{"compound": "Σ15 (5-12)[11-2] symmetric tilt grain boundary in fcc Al", "method": "DFT-r2SCAN", "remark": "this method missed its lab check", "E_GB [J/m²]": 0.623, "V_exc/A [angstrom]": 0.48}
{"compound": "the gas-phase dissociative electron attachment e⁻ + SnH3(OSiMe3) → SnH3 + OSiMe3⁻", "method": "PBE0-D3(BJ)//ωB97X-D3(BJ)", "remark": "not checked against measurements", "thermodynamic energy threshold E_thr at 0 K [eV]": 1.14}
{"compound": "Al(Me-amd)I* → AlI* + Me-amd* on the Al/Co-terminated CoAl(110) surface", "system": "Me-amd: N,N'-dimethylacetamidinate", "method": "RPBE//rev-vdW-DF2", "remark": "this method puts whole depositions too far uphill; a bond is so stretched that an adsorbate may be little more than its pieces", "Δ_rE for separately adsorbed species [eV]": 0.95}
{"compound": "the reaction CH3OH* → CH3* + OH* on N/Ti-terminated TiN(100)", "method": "harmonic transition-state theory on r2SCAN+rVV10//rev-vdW-DF2", "remark": "the same calculation in rev-vdW-DF2 missed its lab check on barriers", "log₁₀ of the forward rate constant k_f (s⁻¹) at 200 °C": 3.2, "log₁₀ of the forward rate constant k_f (s⁻¹) at 300 °C": 5.1, "log₁₀ of the forward rate constant k_f (s⁻¹) at 400 °C": 6.5, "log10 of the backward rate constant in site⁻¹ s⁻¹ at 300 °C and unit coverages": -6.6, "log10 of the reactive sticking coefficient at 300 °C": -4.3}